Calculated properties

K3InCl6 in R-3 was studied in r2SCAN, where its electron effective mass equals 0.75 m0. Within r2SCAN, B2Se3 in Cmc21 (remark: without LO-TO splitting) is found to have a highest-frequency Γ mode without LO–TO splitting of 626 1/cm. ordered Hg0.8Zn0.2Se in R3m was studied in PBEsol (remark: without LO-TO splitting), where its highest-frequency Γ mode without LO–TO splitting equals 214 1/cm. ordered Ga0.75Al0.25Sb in Amm2 (uniaxial [001] strain of +2.4%, laterally clamped) was studied in mBJ, where its theoretical band gap equals 0.71 eV. Within PET-OMat-S (machine-learned potential), CdHg2ZnTe4 in P-4m2 (+2% biaxial strain in the (110) plane) is found to have an energy difference ΔE with respect to the unstrained lattice of 3.349 meV/atom and a mean in-plane normal stress in the tension-positive convention of 0.768 GPa. Within SG4, Sc2RuIn in P4/mmm is found to have an average DOS within approximately ±0.2 eV of the Fermi level of 0.350 states/eV per atom and an average electron speed at the Fermi level of 5.809 10⁵ m/s. Within rVV10, In3GaSe3S in Cm is found to have a ΔHf of -0.52 eV atom⁻¹. SrLuAgS3 in Cmcm was studied in r2SCAN+D4 (remark: doubtful: it includes the strain energy of another functional's geometry), where its ΔHf equals -1.87 eV atom⁻¹. LaLu5WO12 in P1 was studied in r2SCAN, where its ΔHf equals -3.57 eV atom⁻¹. Ba4MgS5 in R-3m was studied in LDA, where its electron effective mass equals 0.40 m0. Within HSE06, ordered Mo0.25W0.75O3 in Pm (+1.6% (001) biaxial strain) (remark: doubtful: two programs disagree under PBEsol) is found to have a theoretical band gap of 2.17 eV. Within TM, Co7In in Fm-3m is found to have an average DOS within approximately ±0.2 eV of the Fermi level of 0.868 states/eV per atom, an electron spin polarization in an energy window around EF of -55.46 % and a largest local spin magnetic moment μ_spin of 1.697 Bohr magnetons. Within HSE06, KNa2Au3P2 in R-3m (under +1.5% shear between [1-100] and [0001]) is found to have a theoretical direct band gap of 1.205 eV, an energy difference ΔE with respect to the unstrained lattice of 0.238 meV/atom and a shear stress σs of 0.216 GPa. Sc2SbS in P-6m2 was studied in r2SCAN, where its e-ph resistivity at 300 K (I ∥ ab) equals 30.58 μΩ·cm, its ρc (phonon-limited, 300 K) equals 38.42 μΩ·cm, its electron-phonon coupling strength λ equals 0.254 and its mean free path of electrons at 300 K equals 6.574 nm. ordered Ca2Sb0.5As0.5 in P4/mmm was studied in HSE06, where its theoretical band gap equals 0.00 eV. CN in Pnnm was studied in AFQMC, where its E_coh equals 5.815 eV atom⁻¹.